Calculated properties

formula  system  theory  remark  energy change on filling the oxygen vacancy from ½F$_2$ (charge 0 before and +1 after, Fermi level at the conduction band edge, negative if favourable) [eV]  energy change on filling the oxygen vacancy from ½F$_2$ (charge +2 before and +1 after, Fermi level at the conduction band edge, negative if favourable) [eV]
F_O in a-InGaZnO$_4$  on O site, pre-defect bond distances 1.91 Å to Zn and 2.09/2.18/2.27 Å to In  HSE06 (relaxed in HSE06)  a learned potential made the glass; not checked against measurements; one site in one model  -3.82  -5.19